* B₂Al₂NP₃ [C2]: MS1 calculated band gap 0.75 eV